{"compound": "Cu3Au-type InZr₃", "system": "(111) slab, top layer InZr3, then InZr3", "method": "r2SCAN", "surface energy [J/m2]": 1.66}